First-principles data

Compound, Case, Theory, Remark, Result
clean Cu(100), "tetrakis(dimethylamido)hafnium adsorbed on a full inhibitor layer of aniline (bound by aniline → C6H6N* + ½ H2; 3.9 per nm²), less one molecule per cell,, surface cell area 1.01 nm²", optB88-vdW//r2SCAN+rVV10, not checked against measurements, "energy of molecular adsorption, with negative values meaning bound -1.33 eV"
clean W(110), "SiH2I2 adsorbed on a full inhibitor layer of butanethiol (bound by BuSH → C4H9S* + ½ H2; 6.1 per nm²), in-plane cell area 1.48 nm², pressure of the gas 10 Pa", transition-state theory on rev-vdW-DF2//r2SCAN+rVV10, not checked against measurements; with estimated vibrations, "log10 of the fractional coverage of physisorbed or chemisorbed intact molecules in equilibrium with the gas at 400 °C, not counting reactions -11.9"
bare amorphous HfO2, "reaction [C6H5N]H* + Hf(NMe2)4 → [C6H5N]Hf(NMe2)3* + HNMe2 (Hf(NMe2)4 = tetrakis(dimethylamido)hafnium) at a full inhibitor layer of aniline (bound by aniline → C6H6N* + H*; 1.7 per nm²), 1.19 nm² cell, gas at 10 Pa", transition-state theory on r2SCAN+rVV10, not checked against measurements; one patch of a glass that a learned potential made; with estimated vibrations, "log10 of the net rate per site in s⁻¹ at 150 °C, for this reaction in the absence of competing ones -11.0; log10 of the net rate per site in s⁻¹ at 250 °C, for this reaction in the absence of competing ones -8.9; log10 of the net rate per site in s⁻¹ at 350 °C, for this reaction in the absence of competing ones -8.4"
amorphous Al2O3 with 7.2 OH per nm², "reaction Mo(CO)6 → Mo(CO)5* + CO at a full inhibitor layer of octylphosphonic acid (bound by OctPO3H2 → OctPO3H2*; 4.5 per nm²), 1.11 nm² cell", ωB97M-V//r2SCAN+rVV10, "not checked against measurements; a structure isn't fully relaxed; from a constrained structure, not a true saddle; one patch of a glass that a learned potential made; the reference layer relaxed to a lower form; the slab has a lower form", "transition-state energy relative to the separated reactants 6.05 eV; ETS − EIS, with the adsorbed state as initial state (IS) 6.63 eV"